| Compound | Space group | Functional | Result |
|---|---|---|---|
| In2Ga2Sb3As | C2 | DFT-r2SCAN | density 5.570 g/cm³; mean distance to the nearest neighbour 2.598 Å; lattice constant a 13.83 Å; lattice constant b 6.244 Å; lattice constant c 6.241 Å; β of the conventional cell 116.5 ° |
| In4PbGe3Te4 | Cm | r2SCAN+rVV10 | density 5.895 g/cm³; mean distance to the nearest neighbour 2.685 Å; lattice constant a 24.79 Å; lattice constant b 4.283 Å; lattice constant c 7.434 Å; β of the conventional cell 95.47 ° |
| AgBiSTe | R3m | DFT-HSE06 | density 7.687 g/cm³; mean distance to the nearest neighbour 2.880 Å; lattice constant a 4.207 Å; lattice constant c 20.14 Å; mean distance from the Ag site to its 6 nearest neighbours 2.933 Å |
| CrAl5 | P6322 | DFT-r2SCAN | density 3.615 g/cm³; mean distance to the nearest neighbour 2.689 Å; lattice constant a 4.776 Å; lattice constant c 8.691 Å; mean distance from the Cr site to its 12 nearest neighbours 2.721 Å |
| Ba2ZnIn3 | Cm | DFT-r2SCAN | density 6.102 g/cm³; mean distance to the nearest neighbour 3.124 Å; lattice constant a 12.04 Å; lattice constant b 5.128 Å; lattice constant c 8.522 Å; β of the conventional cell 134.9 ° |
| Cu2CdTiSTe3 | Cm | DFT-r2SCAN | density 5.515 g/cm³; mean distance to the nearest neighbour 2.443 Å; lattice constant a 8.488 Å; lattice constant b 8.445 Å; lattice constant c 7.217 Å; β of the conventional cell 125.2 ° |
| MgNiPdAl | I4/mmm | DFT-r2SCAN | density 6.439 g/cm³; mean distance to the nearest neighbour 2.570 Å; lattice constant a 4.179 Å; lattice constant c 12.78 Å; mean distance from Ni to its 13 nearest neighbours 2.752 Å; mean distance from Pd to its 13 nearest neighbours 2.750 Å |
| Ge2Si | P-62m | DFT-PBEsol | density 5.484 g/cm³; mean distance to the nearest neighbour 2.681 Å; lattice constant a 7.104 Å; lattice constant c 3.603 Å; mean distance from the Ge site to its first shell of neighbours 2.864 Å |
| YScCdAg | P4mm | DFT-r2SCAN | density 6.434 g/cm³; mean distance to the nearest neighbour 3.024 Å; lattice constant a 3.559 Å; lattice constant c 7.215 Å; mean distance from the Cd site to its 13 nearest neighbours 3.279 Å |
| AlS | Pnnm | DFT-r2SCAN | density 2.114 g/cm³; mean distance to the nearest neighbour 2.295 Å; lattice constant a 5.538 Å; lattice constant b 9.232 Å; lattice constant c 3.628 Å; mean distance from the Al site to its 4 nearest neighbours 2.374 Å |
| Y3NbO7 | Cmcm | DFT-r2SCAN | density 5.457 g/cm³; mean distance to the nearest neighbour 2.086 Å; lattice constant a 10.54 Å; lattice constant b 7.296 Å; lattice constant c 7.463 Å; mean distance from the Y site to its first shell of neighbours 2.341 Å |
| Ga2SbTe3Se | Cm | DFT-r2SCAN | density 5.500 g/cm³; mean distance to the nearest neighbour 2.605 Å; lattice constant a 11.15 Å; lattice constant b 6.696 Å; lattice constant c 7.905 Å; β of the conventional cell 132.3 ° |
| Li2Zn3Al | R-3m | DFT-r2SCAN | density 4.151 g/cm³; mean distance to the nearest neighbour 2.699 Å; lattice constant a 5.101 Å; lattice constant c 12.62 Å; mean distance from the Li site to its 16 nearest neighbours 3.034 Å |
| Sc3Ru2Au | Cmmm | DFT-r2SCAN | density 8.628 g/cm³; mean distance to the nearest neighbour 2.755 Å; lattice constant a 4.589 Å; lattice constant b 13.56 Å; lattice constant c 3.303 Å; mean distance from the Au site to its 8 nearest neighbours 2.858 Å |
| La2CrMoO8 | C2 | DFT-PBEsol | density 5.777 g/cm³; mean distance to the nearest neighbour 1.889 Å; lattice constant a 7.216 Å; lattice constant b 11.61 Å; lattice constant c 5.092 Å; β of the conventional cell 131.7 ° |
| Y2ScPt6Pd3 | C2/m | DFT-r2SCAN | density 14.18 g/cm³; mean distance to the nearest neighbour 2.821 Å; lattice constant a 10.00 Å; lattice constant b 5.708 Å; lattice constant c 7.023 Å; β of the conventional cell 90.94 ° |
| Hf2RuPd | Fm-3m | DFT-r2SCAN | density 13.41 g/cm³; mean distance to the nearest neighbour 2.832 Å; lattice constant a 6.540 Å; mean distance from the Hf site to its 8 nearest neighbours 2.832 Å |
| SrAgZn2Sn | Imm2 | DFT-r2SCAN | density 6.535 g/cm³; mean distance to the nearest neighbour 2.788 Å; lattice constant a 4.379 Å; lattice constant b 4.454 Å; lattice constant c 11.59 Å; mean distance from the Ag site to its 5 nearest neighbours 2.731 Å |
| WP4 | C2/c | DFT-PBEsol | density 6.392 g/cm³; mean distance to the nearest neighbour 2.241 Å; lattice constant a 5.304 Å; lattice constant b 11.11 Å; lattice constant c 5.802 Å; β of the conventional cell 110.8 ° |
| Cu7Ag | Fm-3m | DFT-r2SCAN | density 9.375 g/cm³; mean distance to the nearest neighbour 2.587 Å; lattice constant a 7.316 Å; mean distance from the Cu site to its 12 nearest neighbours 2.587 Å |
| Mo2AlRh | P4/mmm | DFT-r2SCAN | density 9.069 g/cm³; mean distance to the nearest neighbour 2.574 Å; lattice constant a 3.640 Å; lattice constant c 4.446 Å; mean distance from the Al site to its 12 nearest neighbours 2.773 Å |
| MnNiP4 | P2/m | DFT-r2SCAN | density 5.016 g/cm³; mean distance to the nearest neighbour 2.233 Å; lattice constant a 4.908 Å; lattice constant b 2.838 Å; lattice constant c 5.644 Å; β of the conventional cell 90.08 ° |
| Ta3W5 | I-4m2 | DFT-r2SCAN | density 18.36 g/cm³; mean distance to the nearest neighbour 2.765 Å; lattice constant a 4.536 Å; lattice constant c 12.85 Å; mean distance from the Ta site to its 8 nearest neighbours 2.783 Å |
| Hf3TiC4 | Cmmm | DFT-r2SCAN | density 10.98 g/cm³; mean distance to the nearest neighbour 2.269 Å; lattice constant a 6.462 Å; lattice constant b 9.136 Å; lattice constant c 3.236 Å; mean distance from the Ti site to its 6 nearest neighbours 2.254 Å |
| K3NaSe4O10 | Pm | DFT-r2SCAN | density 3.128 g/cm³; mean distance to the nearest neighbour 1.884 Å; lattice constant a 7.308 Å; lattice constant b 6.120 Å; β of the conventional cell 105.6 °; mean distance from the Se site to its first shell of neighbours 1.656 Å |
| Mg4GeSe5 | I4/m | DFT-HSE06 | density 4.489 g/cm³; lattice constant a 8.702 Å; lattice constant c 5.518 Å; mean distance from the Mg site to its 6 nearest neighbours 2.747 Å |
| ReMo2Se2Te4 | P-6m2 | r2SCAN+rVV10 | density 7.743 g/cm³; mean distance to the nearest neighbour 2.649 Å; lattice constant a 3.498 Å; lattice constant c 21.18 Å; mean distance from the Re site to its 6 nearest neighbours 2.522 Å |
| Hf3ZrMo6Cr2 | R3m | DFT-r2SCAN | density 10.52 g/cm³; mean distance to the nearest neighbour 2.754 Å; lattice constant a 5.305 Å; lattice constant c 25.38 Å; mean distance from Hf to its 16 nearest neighbours 3.119 Å; mean distance from Zr to its 16 nearest neighbours 3.124 Å |
| Au2MgSiO4 | C2/m | DFT-r2SCAN | density 9.380 g/cm³; mean distance to the nearest neighbour 1.899 Å; lattice constant a 12.20 Å; lattice constant b 2.886 Å; lattice constant c 5.168 Å; β of the conventional cell 96.78 ° |
| Sc7GaN8 | I4/mmm | DFT-HSE06 | density 4.640 g/cm³; mean distance to the nearest neighbour 2.202 Å; lattice constant a 4.470 Å; lattice constant c 17.78 Å; mean distance from the Ga site to its 6 nearest neighbours 2.215 Å |
| Sn3Se4Te2 | P3m1 | r2SCAN+D3(BJ) | density 6.043 g/cm³; mean distance to the nearest neighbour 2.778 Å; lattice constant a 3.918 Å; lattice constant c 19.16 Å; mean distance from the Sn site to its 6 nearest neighbours 2.795 Å |
| CaTaNbO6 | Cm | DFT-r2SCAN | density 5.495 g/cm³; mean distance to the nearest neighbour 1.917 Å; lattice constant a 9.984 Å; lattice constant b 3.817 Å; lattice constant c 7.233 Å; β of the conventional cell 116.0 ° |